First-principles data

Compound; Space group; Theory; Result
chalcopyrite CuBS2; -; the study of doping limits (r2SCAN, against HSE06's band edges); "EF − EV at the p-type doping limit -0.77 eV; n-type Fermi-level limit below EC 1.50 eV"
Mg2PdO4; P4122; the study of doping limits (r2SCAN, against HSE06's band edges); "EF − EV at the p-type doping limit 1.26 eV; n-type Fermi-level limit below EC 0.40 eV; doping limit (lesser of n-type and p-type) 0.40 eV"
BaCaSiO4; Pnma, No. 62; the study of doping limits (r2SCAN, against HSE06's band edges); "EF − EV at the p-type doping limit 0.67 eV; n-type Fermi-level limit below EC 0.11 eV"
Sn2GeO6; P4_2/mnm, No. 136; the study of doping limits (r2SCAN, against HSE06's band edges); "EF − EV at the p-type doping limit 0.74 eV; n-type Fermi-level limit below EC -2.00 eV"
GeSi; P-6m2, No. 187; the study of doping limits (r2SCAN+rVV10, against HSE06's band edges); "EF − EV at the p-type doping limit -1.71 eV; n-type Fermi-level limit below EC -0.59 eV"
Rb2Zn3Sn2S8; C2, No. 5; the study of doping limits (r2SCAN, against HSE06's band edges); "EF − EV at the p-type doping limit 0.94 eV; n-type Fermi-level limit below EC 1.07 eV; doping limit (lesser of n-type and p-type) 0.94 eV"
Ga(SeH)Se; Cc, No. 9; the study of doping limits (r2SCAN, against HSE06's band edges); "EF − EV at the p-type doping limit 0.60 eV; n-type Fermi-level limit below EC 1.54 eV; doping limit (lesser of n-type and p-type) 0.60 eV"
In4GaAs5; I-4, No. 82; the study of doping limits (r2SCAN, against HSE06's band edges); "EF − EV at the p-type doping limit -0.57 eV; n-type Fermi-level limit below EC -1.12 eV"
Ga4AlN5; I-4, No. 82; the study of doping limits (r2SCAN+rVV10, against HSE06's band edges); "EF − EV at the p-type doping limit 0.19 eV; n-type Fermi-level limit below EC -1.20 eV"
Cu5In2Al3O10; C2/m, No. 12; the study of doping limits (r2SCAN, against HSE06's band edges); "EF − EV at the p-type doping limit -0.55 eV; n-type Fermi-level limit below EC 1.57 eV"
Tl3VO4; P6_3, No. 173; the study of doping limits (r2SCAN, against HSE06's band edges); EF − EV at the p-type doping limit 0.53 eV
Sr2HfTiO6; Pc; the study of doping limits (r2SCAN, against HSE06's band edges); "EF − EV at the p-type doping limit 1.30 eV; n-type Fermi-level limit below EC -0.77 eV"
AgF3; C2/c, No. 15; the study of doping limits (r2SCAN, against HSE06's band edges); "EF − EV at the p-type doping limit -0.57 eV; n-type Fermi-level limit below EC -0.74 eV"
Mg24HgZn7O32; P4/mmm; the study of doping limits (r2SCAN, against HSE06's band edges); "EF − EV at the p-type doping limit -1.37 eV; n-type Fermi-level limit below EC 2.43 eV"
BaSc2Se4; Pnma, No. 62; the study of doping limits (r2SCAN+rVV10, against HSE06's band edges); "EF − EV at the p-type doping limit -0.57 eV; n-type Fermi-level limit below EC -0.67 eV"
ZnIn4Al2SiP8; P2, No. 3; the study of doping limits (r2SCAN+rVV10, against HSE06's band edges); "EF − EV at the p-type doping limit 0.67 eV; n-type Fermi-level limit below EC 0.60 eV; doping limit (lesser of n-type and p-type) 0.60 eV"
Al2SiS2; R-3m, No. 166; the study of doping limits (r2SCAN+rVV10, against HSE06's band edges); "EF − EV at the p-type doping limit -0.74 eV; n-type Fermi-level limit below EC -0.57 eV"
AlSi23C23N; Pm; the study of doping limits (r2SCAN, against HSE06's band edges); "EF − EV at the p-type doping limit 1.06 eV; n-type Fermi-level limit below EC 0.70 eV; doping limit (lesser of n-type and p-type) 0.70 eV"
Li2MgSiTe2Se2; P1, No. 1; the study of doping limits (r2SCAN+rVV10, against HSE06's band edges); "EF − EV at the p-type doping limit 0.74 eV; n-type Fermi-level limit below EC 1.50 eV; doping limit (lesser of n-type and p-type) 0.74 eV"
Bi3Al3W2Se13; P312, No. 149; the study of doping limits (r2SCAN+rVV10, against HSE06's band edges); "EF − EV at the p-type doping limit 0.05 eV; n-type Fermi-level limit below EC 0.86 eV"
HfSn2O6; Cmmm, No. 65; the study of doping limits (r2SCAN, against HSE06's band edges); "EF − EV at the p-type doping limit 0.68 eV; n-type Fermi-level limit below EC -1.31 eV"
BaMgSbF; P4/nmm, No. 129; the study of doping limits (r2SCAN+rVV10, against HSE06's band edges); "EF − EV at the p-type doping limit 0.01 eV; n-type Fermi-level limit below EC -0.23 eV"
CuInSiS4; I-4, No. 82; the study of doping limits (r2SCAN, against HSE06's band edges); "EF − EV at the p-type doping limit 0.39 eV; n-type Fermi-level limit below EC 0.73 eV; doping limit (lesser of n-type and p-type) 0.39 eV"
InGa4As5; P21; the study of doping limits (r2SCAN+rVV10, against HSE06's band edges); "EF − EV at the p-type doping limit -0.87 eV; n-type Fermi-level limit below EC -0.34 eV"
La3AgO6; P2/m, No. 10; the study of doping limits (r2SCAN, against HSE06's band edges); EF − EV at the p-type doping limit 1.01 eV
Cs6PtGa4S10; P-1, No. 2; the study of doping limits (r2SCAN, against HSE06's band edges); "EF − EV at the p-type doping limit 0.15 eV; n-type Fermi-level limit below EC 1.49 eV"
In5SbAs2P2; C2, No. 5; the study of doping limits (r2SCAN+rVV10, against HSE06's band edges); "EF − EV at the p-type doping limit -0.48 eV; n-type Fermi-level limit below EC -0.92 eV"
Ir2(SO4)3; R-3, No. 148; the study of doping limits (r2SCAN, against HSE06's band edges); EF − EV at the p-type doping limit -1.44 eV
Ba2CuInO3Te; P4/nmm, No. 129; the study of doping limits (r2SCAN, against HSE06's band edges); "EF − EV at the p-type doping limit -0.65 eV; n-type Fermi-level limit below EC 0.35 eV"
rock-salt MgSe; -; the study of doping limits (r2SCAN, against HSE06's band edges); "EF − EV at the p-type doping limit -0.08 eV; n-type Fermi-level limit below EC -0.29 eV; larger of the n-type and p-type doping limits -0.08 eV"
wurtzite AlP; -; the study of doping limits (r2SCAN, against HSE06's band edges); "EF − EV at the p-type doping limit -0.32 eV; n-type Fermi-level limit below EC -0.52 eV"
W2Te3Se; P-6m2, No. 187; the study of doping limits (r2SCAN+rVV10, against HSE06's band edges); EF − EV at the p-type doping limit -1.56 eV